Calculated properties

Li2HgSiSe4 in #40
functional: DFT-r2SCAN
mean electron effective mass: 0.15 m_e

BeCuGaSe3 in Cc, -0.5% biaxial strain in the (001) plane
functional: DFT-r2SCAN
mean electron effective mass: 0.16 m_e

C26H16O2 in #14, at 1 GPa
functional: r²SCAN+D4
mean electron effective mass: 1.19 m_e

Sc4SSeTe4 in Cm
functional: DFT (LDA)
remark: doubtful
mean electron effective mass: 0.55 m_e

orthorhombic Sb2Se3 in Pnma, +4.5% shear strain between [001] and [010]
functional: r²SCAN+D3(BJ)
mean electron effective mass: 0.34 m_e
experimental value: unstrained Sb2Se3 (Pnma): electron mass = 2.2 m_e

Cs2Sr2PAs in P4mm
functional: mBJ
mean electron effective mass: 0.33 m_e

C4H8N3O4As in #1, at 2 GPa
functional: HSE06+D3(BJ)
remark: doubtful
mean electron effective mass: 2.20 m_e

BaMg2P2O8 in #147, -1% biaxial strain in the (0001) plane
functional: DFT-PBEsol
mean electron effective mass: 0.50 m_e

ZnAlPSe in #160
functional: WC
remark: doubtful
mean electron effective mass: 0.35 m_e

carbon dioxide-I, at 2 GPa
functional: r²SCAN-L
mean electron effective mass: 0.75 m_e

Mg2C3 in Pnnm
functional: PBEsol+D3
mean electron effective mass: 0.44 m_e

RbAgPtF6 in #149
functional: TASK
remark: doubtful
mean electron effective mass: 6.94 m_e

SO2 in Aea2, +2% uniaxial strain along [010]
functional: rev-vdW-DF2
mean electron effective mass: 2.59 m_e

krypton in #194
functional: HSE06+D3
mean electron effective mass: 0.53 m_e
experimental value: Kr (solid, Fm-3m): electron mass = 0.5 m_e (from Wannier series of methyl iodide impurity, impurity absorption spectra)

AsOF in #4, +0.5% biaxial strain in the (010) plane
functional: PBEsol+D3(BJ)
mean electron effective mass: 1.12 m_e

W4Se5Te3 in Cm
functional: DFT (LDA)
remark: doubtful
mean electron effective mass: 0.50 m_e

KLaHfTiO6 in #216
functional: DFT-PBEsol
remark: doubtful
mean electron effective mass: 0.61 m_e

Nb2Rh2GaBi in #122
functional: DFT-r2SCAN
remark: doubtful
mean electron effective mass: 0.25 m_e

In4AlP4Sb in Imm2
functional: DFT-PBEsol
remark: doubtful: the gap is so narrow that the bands may be inverted
mean electron effective mass: 0.05 m_e

LaTaO4 in I41/a, at 20 GPa
functional: DFT-PBEsol
mean electron effective mass: 1.69 m_e

Si2S3Se in #2, P-1 order with 50% unlike pairs
functional: DFT (LDA)
mean electron effective mass: 0.89 m_e

Ba3Y4O9 in #146, -1% biaxial strain in the (10-10) plane
functional: DFT-PBEsol
mean electron effective mass: 0.54 m_e

HgCd3Zn4Te8 in #160
functional: AK13
mean electron effective mass: 0.15 m_e

Cu3AgAl4O8 in #166
functional: DFT-HSE06
mean electron effective mass: 0.64 m_e